{"compound": "Al2GeSiO7", "space_group": "Cm", "method": "PBEsol", "enthalpy of formation [eV/atom]": -2.63}